DFT results

amorphous In-Ga mixed oxide with a molar In-to-Ga ratio of 1:1, O atom (neighbours Ga at 1.95 Å (which has 5 O), In at 2.11 Å (6 O), In at 2.16 Å (6 O)), melt-quench model no. 4, without defects, 1 eV smearing, energy calibration from the experimental ZnO peak position; r2SCAN with a full core hole (remark: such values missed their lab check; a learned potential made the glass); E_onset (O K-edge, σ = 0.25 Mb) 531.61 eV; center of mass of the O K-edge XAS spectrum between 528 and 548 eV 538.30 eV; O K-edge XAS peak position (1st of 3 peaks) 533.9 eV; O K-edge XAS peak position (peak 2 of 3) 538.3 eV; O K-edge absorption peak energy (3rd of 3 peaks) 543.5 eV
the gas-phase reaction GaEt → GaH + C2H4; ωB97M-V//PBE0-D3(BJ) (remark: this method missed its lab check; the saddle lies below the separated products); one-step activation enthalpy at 298 K 98.4 kJ mol⁻¹; one-step free-energy barrier, ΔG‡, at T = 298 K and p = 1 bar 102 kJ mol⁻¹; one-step free-energy barrier, ΔG‡, at T = 500 K and p = 1 bar 105 kJ mol⁻¹; one-step free-energy barrier, ΔG‡, at T = 700 K and p = 1 bar 107 kJ mol⁻¹
LaF3(0001), reaction LaH2* + F* + SiH4(g) → LaH3* + SiH3F(g) at a top La atom (originally bonded to 9 F), 1.33 nm² cell; RPBE//r2SCAN+rVV10 (remark: not checked against measurements); reaction energy for uptake of the ligand 1.02 eV
Heusler MgNi2In, r2SCAN-relaxed structure; r2SCAN + Boltzmann transport with a constant relaxation time (remark: this method missed its lab check on Hall coefficients for a constant mean free path; the mean Hall coefficient's sign depends on the scattering that is assumed); ordinary R_H (295 K, B → 0) 0.101 ×10⁻¹⁰ m³/C
Si(110) surface with all other surface sites capped by H, reaction SiH3* → SiH* + H2(g) (elimination from an adsorbed fragment; the group's H leaves with one of its own H atoms) at two bonded surface atoms (Ge-SiH3 and Ge-H), 1.25 nm² surface cell; transition-state theory on ωB97M-V//r2SCAN+rVV10 with a CCSD(T) cluster correction (remark: not checked against measurements); common logarithm of the reaction rate constant over the barrier (s⁻¹) at T = 400 °C -3.3; common logarithm of the reaction rate constant over the barrier (s⁻¹) at T = 600 °C 0.6; common logarithm of the reaction rate constant over the barrier (s⁻¹) at T = 800 °C 3.0; common logarithm of the reaction rate constant over the barrier (s⁻¹) at T = 1000 °C 4.7
gas-phase reaction Ta(OH)3 → Ta(OH)2 + OH; a collision-limit estimate on PBE0-D3(BJ) (remark: not checked against measurements; a ground state's spin is unsure); maximum possible log10 k∞ at 200 °C, k∞ in s⁻¹ -38.8; maximum possible log10 k∞ at 300 °C, k∞ in s⁻¹ -29.1; maximum possible log10 k∞ at 400 °C, k∞ in s⁻¹ -22.4
Mo(NtBu)2(NMe2)2 adsorbed on hydroxylated monoclinic HfO2(-111), with 2.3 terminal OH and 2.3 bridging OH per nm², coverage 0.57 per nm², intact; ωB97M-V//r2SCAN+rVV10 (remark: not checked against measurements); ΔE_ads (negative means binding) -2.42 eV
rutile phase of TiO2, (101) film, 50% of the mismatch with IrO2 accommodated elastically, space group P21/c; DD-PBE0 on r2SCAN+rVV10 geometries (remark: not checked against measurements); calculated electronic band gap 3.02 eV
amorphous Si3N4 with 4.3 NH2 and 4.3 NH per nm², (cyclopentadienyl)tris(dimethylamido)hafnium adsorbed on a full inhibitor layer of acetic acid (bound by AcOH + NH2* → C2H3O2* + NH3; 4.3 per nm²), less one molecule per cell,, 1.16 nm² cell; transition-state theory on ωB97M-V//r2SCAN+rVV10 (remark: not checked against measurements; one patch of a glass that a learned potential made; the slab has a lower form; with estimated vibrations); Arrhenius activation energy of molecular desorption at 250 °C 0.99 eV; lg(k_des/s⁻¹), molecular desorption, T = 150 °C 7.2; lg(k_des/s⁻¹), molecular desorption, T = 250 °C 9.5; lg(k_des/s⁻¹), molecular desorption, T = 350 °C 11.0
aqueous cleavage of the B-N bond of B(OH)2-NHBH2 (a cluster model of boron nitride) by OH⁻, 3 additional explicit H₂O, etchant at 1 mol L⁻¹, associative reaction path; LC-ωPBE-D3(BJ)/SMD//B3LYP-D4 (remark: this method missed its lab check; the change with temperature is unreliable); base-10 logarithm of the per-bond Eyring rate in s⁻¹ at 80 °C and an etchant concentration of 1 mol L⁻¹ 0.1
amorphous Ir80Si20, melt-quenched, atoms at rest; LDA + Kubo-Greenwood on PBEsol geometries (remark: the same calculation in r2SCAN missed its lab check on glasses; a learned potential made the glass); electrical resistivity in the T → 0 limit 125 μΩ cm
layer of adsorbed O atoms on Ni/Si-terminated NiSi(010) (lattice parameters b < a < c), surface cell area 1.16 nm²; rev-vdW-DF2 (remark: the surface itself rearranges); work function at a coverage of 12.1 per nm² 6.32 eV; average Bader charge per adsorbate at a coverage of 12.1 nm⁻² -1.48 e; work function at a coverage of 13.9 per nm² 6.48 eV; average Bader charge per adsorbate at a coverage of 13.9 nm⁻² -1.46 e
perovskite SrTiO3:Zr (1 Zr_Ti per 4 f.u.), (001) layer lattice-matched to SrMoO3 by in-plane strain, P1 symmetry; GGA-PBEsol (remark: not checked against measurements; for one orientation of the dopants); frequency of the lowest optical mode at Γ in the 20-atom cell without LO-TO splitting 37 cm^-1; highest zone-centre optical phonon frequency in the 20-atom cell without LO-TO splitting 812 cm^-1
gas-phase dissociative ionization e⁻ + TiCl(OEt) → TiCl⁺ + OEt + 2 e⁻; ωB97M-V//ωB97X-D3(BJ) (remark: not checked against measurements; unsure, as CCSD(T) disagrees; a structure keeps a stray imaginary mode); thermodynamic threshold energy at 0 K 11.64 eV
Ru(cyclo[CCHCHCHCH]) adsorbed on Ru(0001) precovered with 3.9 CN per nm², surface cell area 1.02 nm²; r2SCAN+rVV10//rev-vdW-DF2 (remark: the same calculation in rev-vdW-DF2 missed its lab check on clean surfaces); energy of formation from Ru(s), CH4(g) and H2(g) 5.84 eV
HfI4 adsorbed on Mo(110)-(2×1)-O with 0.5 ML O in threefold hollows, 0.89 intact molecules per nm²; rev-vdW-DF2 (remark: not checked against measurements); ΔE_ads (negative means binding) -3.45 eV